| crystal | space group | system | method | remark | result |
|---|---|---|---|---|---|
| RuB2 | Pmmn | r2SCAN structure, axes a < c < b | r2SCAN meta-GGA | - | ballistic-limit conductance per cross-sectional area, current crossing the (111) plane 0.362 ×10¹⁵ S/m² |
| V_O in a-In-Ga-Zn-O (In:Ga:Zn = 1:1:2) | - | 162-atom supercell, sample 6 | DD-PBE0 + transition-state theory with r²SCAN prefactors | a learned potential made the glass; not checked against measurements | log D (base 10, D in cm²/s) at 100 °C with EF pinned at the CBM and trapping in the 0 charge state -25.9; log D (base 10, D in cm²/s) at 200 °C with EF pinned at the CBM and trapping in the 0 charge state -20.6; log D (base 10, D in cm²/s) at 300 °C with EF pinned at the CBM and trapping in the 0 charge state -17.1; log D (base 10, D in cm²/s) at 400 °C with EF pinned at the CBM and trapping in the 0 charge state -14.6 |